First-principles data

(100)-oriented TaWMo surface (Fmm2), 6.4 Å thin film; DFT (r2SCAN); near-Fermi-level density of states (DOS, window half-width ≈ 0.2 eV): 1.260 states/eV per atom
Ni3Sn (P63/mmc), (10-10) surface, 9.1 Å film; vdW-DF3-opt2; near-Fermi-level density of states (DOS, window half-width ≈ 0.2 eV): 1.045 states/eV per atom
Ag$_5$Al$_2$ (I4/mmm); HSEsol; near-Fermi-level density of states (DOS, window half-width ≈ 0.2 eV): 0.228 states/eV per atom
CuZn$_2$Al, (100) film, thickness: approx. 9 Å, indexing: ordered cell, substitution: Au for outermost Al; MS-PBEl (remark: doubtful); near-Fermi-level density of states (DOS, window half-width ≈ 0.2 eV): 0.263 states/eV per atom
Y8Al (I4/mmm), (101) surface, 8.7 Å film; AM05; near-Fermi-level density of states (DOS, window half-width ≈ 0.2 eV): 1.658 states/eV per atom
(100)-oriented VPd$_2$NiGe$_2$ surface (P2$_1$/m), 18.6 Å thin film; HSEsol; near-Fermi-level density of states (DOS, window half-width ≈ 0.2 eV): 0.420 states/eV per atom
(100)-oriented Ag$_3$CuIn surface (Pnma), 7.0 Å thin film; DFT (r2SCAN); near-Fermi-level density of states (DOS, window half-width ≈ 0.2 eV): 0.300 states/eV per atom
(110)-oriented IrIn$_2$ surface (Fm$\bar{3}$m), 6.7 Å thin film; DFT (PBEsol) (remark: doubtful); near-Fermi-level density of states (DOS, window half-width ≈ 0.2 eV): 0.495 states/eV per atom
Y$_3$PtAl$_3$Si$_2$ (P$\bar{6}$2m); DFT (PBEsol); near-Fermi-level density of states (DOS, window half-width ≈ 0.2 eV): 0.393 states/eV per atom; Hill-averaged shear modulus G$_H$: 71.03 GPa; modulus of elasticity (Hill average): 174.5 GPa; C$_{11}$: 173.9 GPa; C$_{12}$: 67.79 GPa; C$_{13}$: 69.23 GPa
Ni5SiSe2 (I4/mmm), sheet, 2 layers; rVV10; near-Fermi-level density of states (DOS, window half-width ≈ 0.2 eV): 0.611 states/eV per atom
CsCl-type CaPd (Pm$\bar{3}$m); DFT (r2SCAN); near-Fermi-level density of states (DOS, window half-width ≈ 0.2 eV): 0.353 states/eV per atom
(110)-oriented B2 ScAg surface, 7.2 Å thin film; DFT (PBEsol); near-Fermi-level density of states (DOS, window half-width ≈ 0.2 eV): 1.213 states/eV per atom
(10$\bar{1}$0)-oriented Ca$_2$MgAg$_3$ surface (P$\bar{3}$m1), 8.7 Å thin film; DFT (r2SCAN) (remark: doubtful); near-Fermi-level density of states (DOS, window half-width ≈ 0.2 eV): 0.550 states/eV per atom
(110)-oriented Ir$_5$Rh surface (Amm2), 6.9 Å thin film; DFT (r2SCAN); near-Fermi-level density of states (DOS, window half-width ≈ 0.2 eV): 1.188 states/eV per atom
(110)-oriented MnP-type iridium monosilicide surface (Pnma), 7.0 Å thin film; hybrid DFT (HSE06); near-Fermi-level density of states (DOS, window half-width ≈ 0.2 eV): 0.302 states/eV per atom
Au$_5$Ag$_4$Al (P4/mmm); DFT (LDA); near-Fermi-level density of states (DOS, window half-width ≈ 0.2 eV): 0.267 states/eV per atom
MnFeAl (I4mm); HSE12; near-Fermi-level density of states (DOS, window half-width ≈ 0.2 eV): 0.181 states/eV per atom; spin polarisation near the Fermi level: 45.64 %; largest local spin magnetic moment μ$_{spin}$: 3.576 μB
(110)-oriented TaMn$_4$Al$_3$ surface (P4/mmm), 6.3 Å thin film; HISS (remark: doubtful); near-Fermi-level density of states (DOS, window half-width ≈ 0.2 eV): 0.312 states/eV per atom; spin polarisation near the Fermi level: -26.36 %
TiTaIr2 (P4/mmm); DFT (r2SCAN); near-Fermi-level density of states (DOS, window half-width ≈ 0.2 eV): 0.470 states/eV per atom; mean Fermi speed: 4.579 10⁵ m/s
NiGe4 (P4/nbm), (101) surface, 3.8 Å film; DFT (PBEsol) (remark: doubtful); near-Fermi-level density of states (DOS, window half-width ≈ 0.2 eV): 0.564 states/eV per atom
(0001)-oriented Ru$_2$Co surface (P$\bar{3}$m1), 6.3 Å thin film; DFT (PBEsol); near-Fermi-level density of states (DOS, window half-width ≈ 0.2 eV): 1.216 states/eV per atom; spin polarisation near the Fermi level: -13.86 %; largest local spin magnetic moment μ$_{spin}$: 0.778 μB
(010)-oriented Pt$_4$Pd$_3$ surface (Immm), 7.8 Å thin film; hybrid DFT (HSE06); near-Fermi-level density of states (DOS, window half-width ≈ 0.2 eV): 1.069 states/eV per atom
Nb$_8$V$_2$Mo, (100) film, thickness: approx. 8 Å, indexing: ordered cell, substitution: Ti for outermost V; hybrid DFT (HSE06); near-Fermi-level density of states (DOS, window half-width ≈ 0.2 eV): 0.878 states/eV per atom
(10$\bar{1}$0)-oriented CoNiGe surface (P$\bar{6}$2m), 22.8 Å thin film; DFT (PBEsol) (remark: doubtful); near-Fermi-level density of states (DOS, window half-width ≈ 0.2 eV): 1.016 states/eV per atom; spin polarisation near the Fermi level: -17.27 %; largest local spin magnetic moment μ$_{spin}$: 1.216 μB
MnCo$_4$Ni$_4$, (100) film, thickness: approx. 11 Å, indexing: ordered cell, substitution: Pt for outermost Ni; DFT (PBEsol); near-Fermi-level density of states (DOS, window half-width ≈ 0.2 eV): 1.246 states/eV per atom; spin polarisation near the Fermi level: -42.78 %; largest local spin magnetic moment μ$_{spin}$: 3.150 μB
HfZr$_2$S$_3$Te$_3$ (P1); DFT (LDA); near-Fermi-level density of states (DOS, window half-width ≈ 0.2 eV): 0.162 states/eV per atom
Rh$_4$Co (C2/m); EV93; near-Fermi-level density of states (DOS, window half-width ≈ 0.2 eV): 1.310 states/eV per atom; spin polarisation near the Fermi level: -6.06 %; largest local spin magnetic moment μ$_{spin}$: 1.820 μB
(101)-oriented Nb$_5$AlSn$_2$ surface (I4/mcm), 11.6 Å thin film; r2SCAN+SOC; near-Fermi-level density of states (DOS, window half-width ≈ 0.2 eV): 0.668 states/eV per atom
(001)-oriented YNi$_4$Sn$_6$ surface (I$\bar{4}$2m), 9.3 Å thin film; optPBE-vdW; near-Fermi-level density of states (DOS, window half-width ≈ 0.2 eV): 0.603 states/eV per atom
Ca$_2$Au$_2$PSb (P3m1); rev-vdW-DF2; near-Fermi-level density of states (DOS, window half-width ≈ 0.2 eV): 0.100 states/eV per atom
Ag (silver), (311) slab, 4.9 Å thin film; HISS; near-Fermi-level density of states (DOS, window half-width ≈ 0.2 eV): 0.263 states/eV per atom
Mg2Pd3Zn4 (C2/m); optB88-vdW; near-Fermi-level density of states (DOS, window half-width ≈ 0.2 eV): 0.290 states/eV per atom